YIrSi(1 0 1) (Pnma, #62); r²SCAN; surface energy γ: 1.31 J/m^2